[DFT (PBEsol)] Zr₆AlC₄ (zirconium aluminum carbide) (P2₁/m, monoclinic), Cd_Al center, 1 of 4 replaced: energy of substitution = 0.9 eV
[PET-OMat-S+D3(BJ) (machine-learned potential)] YSc₂InN₄ (yttrium scandium indium nitride) (Pmmm, orthorhombic), Ge_In center, 1 of 4 replaced: energy of substitution = 0.6 eV
[PET-OMat-S (machine-learned potential)] CuBS₂ (I4̄2d, tetragonal), In_B center, 1 of 8 replaced: energy of substitution = 0.6 eV
[PET-OMat-S (machine-learned potential)] Nb-Au compound Nb₃Au (Pm3̄n, cubic), Ge_Au center, 1 of 8 replaced: energy of substitution = -0.7 eV
[PET-OMat-S (machine-learned potential)] Nb3Co (Pm-3n), Rh substituting for Co, 1 in 8: energy of substitution = -1.0 eV
[HSE06 hybrid DFT] ordered CdS₀.₁₂₅Se₀.₈₇₅ (P3m1, trigonal), In_Cd center (site 7 of 8), 1 of 24 replaced (remark: doubtful: it includes the strain energy of another functional's geometry): energy of substitution = 1.1 eV
[DFT (PBEsol)] rhombohedral perovskite NbKO₃, Eu_K center, 1 of 9 replaced: energy of substitution = -2.6 eV
[DFT (PBEsol)] ilmenite-type ZnTiO3 (R-3), Y substituting for Ti, 1 in 8: energy of substitution = 2.0 eV
[r2SCAN meta-GGA] half-Heusler MgNiSb (F-43m), Ag substituting for Mg, 1 in 8: energy of substitution = 1.4 eV
[BLYP+D3(BJ)] Sr₂ZnO₃ (strontium zinc oxide) (Pnma, orthorhombic), S_O center (site 1 of 3), 1 of 24 replaced (remark: doubtful: it includes the strain energy of another functional's geometry): energy of substitution = 1.9 eV
[SevenNet-l3i5 (machine-learned potential)] Ba₄HfO₆ (barium hafnium oxide) (R3̄c, rhombohedral), Sr_Ba center (6-fold site), 1 of 16 replaced: energy of substitution = -0.8 eV
[SOGGA] Fe-Ir compound FeIr₃ (P4/mmm, tetragonal), Lu_Ir center (site 1 of 2), 1 of 24 replaced (remark: doubtful: it includes the strain energy of another functional's geometry): energy of substitution = -0.2 eV
[r2SCAN meta-GGA] ordered Ga₀.₇₅Al₀.₂₅Se (P3m1, trigonal), Bi_Se center (site 5 of 8), 1 of 24 replaced (remark: doubtful: it includes the strain energy of another functional's geometry): energy of substitution = 2.5 eV
[PET-OMat-S (machine-learned potential)] A15 AlNb₃ (Pm3̄n, cubic), Zn_Nb center, 1 of 24 replaced: energy of substitution = 0.1 eV
[r²SCAN+D3(BJ)] ZrHfSeTe₃ (Cm, monoclinic), I_Te center (site 2 of 3), 1 of 18 replaced: energy of substitution = -0.3 eV
[r²SCAN+rVV10] KNaS (potassium sodium sulfide) (Pnma, orthorhombic), I_S center, 1 of 8 replaced: energy of substitution = 2.0 eV
[DFT (PBEsol)] Cr3Si-type Nb₃Si, Ni_Nb center, 1 of 24 replaced: energy of substitution = -0.1 eV
[SevenNet-l3i5 (machine-learned potential)] ZnIr2Se4 (I41/amd), P substituting for Se, 1 in 16: energy of substitution = -0.3 eV
[DFT (PBEsol)] stannite-type SnZnCu₂S₄, Hf_Zn center, 1 of 4 replaced: energy of substitution = -0.5 eV
[DFT (PBEsol)] YWN₃ (yttrium tungsten nitride) (Pm, monoclinic), O_N center (site 2 of 3), 1 of 21 replaced: energy of substitution = -2.8 eV
[mBEEF] Zr-Pd-Al compound Zr₂PdAl₃ (P6₃/mmc, hexagonal), Au_Pd center, 1 of 6 replaced (remark: doubtful: it includes the strain energy of another functional's geometry): energy of substitution = 0.2 eV
[r²SCAN+rVV10] SnW₃S₇Se (P3m1, trigonal), As_S center (site 7 of 7), 1 of 21 replaced: energy of substitution = 2.0 eV
[r2SCAN meta-GGA] VCrB₂ (vanadium chromium boride) (Amm2, orthorhombic), Ti_V center, 1 of 7 replaced: energy of substitution = -0.2 eV
[DFT (PBEsol)] BaPbHf₂O₆ (barium lead hafnium oxide) (Amm2, orthorhombic), In_Hf center, 1 of 6 replaced: energy of substitution = 7.7 eV